Calculated properties

At the r2SCAN+rVV10 level, the reaction [C2H6N]* + Ru(EtCp)2 → EtCp* + [C2H6N]Ru(EtCp) (Ru(EtCp)2 = bis(ethylcyclopentadienyl)ruthenium) at a full inhibitor layer of (dimethylamino)trimethylsilane (bound by SiMe3(NMe2) → SiC3H9* + C2H6N*; 0.8 per nm²) on bare a-HfO₂ (1.19 nm² periodic slab model) (remark: an unconfirmed saddle; one patch of a glass that a learned potential made) shows a TS bond length of the reacting Ru–N pair of 2.19 Å, a TS bond length of the reacting C–Hf pair of 3.76 Å, a TS Ru–C distance (reacting, shortest of 5) of 2.13 Å, a longest reacting Ru–C bond distance in the transition-state structure, of 5 of 2.64 Å and a TS bond length of the reacting N–Hf pair of 2.23 Å.
At the ωB97M-V//r2SCAN+rVV10 level, the reaction O-H* + Mn(iPr-amd)2 → O-Mn(iPr-amd)* + HiPr-amd (Mn(iPr-amd)2 = bis(N,N'-diisopropylacetamidinato)manganese) on amorphous SiO₂ with 4.1×10¹⁴ OH/cm² (1.45 nm² periodic slab model) (remark: not checked against measurements; one patch of a glass that a learned potential made; the slab has a lower form) shows an E(adsorbed products) − E(separated reactants) of -2.35 eV, a ΔEr for non-interacting reactants going to non-interacting products of -0.45 eV, a reaction energy from the separated reactants to the separated products, with the surface annealed of -0.72 eV and a desorption energy E_des of the gas-phase product of 1.89 eV.
According to rev-vdW-DF2//r2SCAN+rVV10, the reaction C12H28NSi* + H2 → SiMe2(nOct)(NMe2) + H* at a full inhibitor layer of (dimethylamino)dimethyl(octyl)silane (bound by SiMe2(nOct)(NMe2) → SiC12H28N* + ½ H2; 1.1 per nm²) on clean TiN(100) (1.78 nm² periodic slab model) (remark: r2SCAN+rVV10 missed its lab check on layers' densities and losses; crowded by its periodic images; the reference surface relaxed to a lower form) has a reaction barrier from the adsorbed state of 0.66 eV and a TS energy relative to separated reactants of 0.64 eV.
According to rev-vdW-DF2//r2SCAN+rVV10, the reaction Rh(acac)3 → C15H20O6Rh* + H* (by C-H scission; Rh(acac)3 = tris(acetylacetonato)rhodium) on pristine Cu(111) (1.48 nm² periodic slab model) (remark: not checked against measurements) has an E(adsorbed products) − E(separated reactants) of -0.31 eV.
At the optB88-vdW//r2SCAN+rVV10 level, the reaction Hf(NMe2)4 → C8H23HfN4* + H* (by C-H scission, on the surface's metal atoms; Hf(NMe2)4 = tetrakis(dimethylamido)hafnium) at a full inhibitor layer of (dimethylamino)trimethylsilane (bound by SiMe3(NMe2) → SiC3H9* + C2H6N*; 1.2 per nm²) on W(110), with half a layer of O in threefold hollows (2×1) (1.70 nm² cell) (remark: not checked against measurements; a product has no bond to the surface, and might desorb) shows an E(adsorbed products) − E(separated reactants) of -0.36 eV.
According to transition-state theory on optB88-vdW//r2SCAN+rVV10, bis(ethylcyclopentadienyl)ruthenium adsorbed on a full inhibitor layer of pinacolborane (bound by HBpin → BC6H12O2* + ½ H2; 2.5 per nm²) on bare Ru(0001) (1.57 nm² cell, gas at 10 Pa) (remark: not checked against measurements; with estimated vibrations) has a log10(equilibrium coverage) of the molecularly adsorbed species at 250 °C, as a fraction of sites and with reactions neglected of -7.4.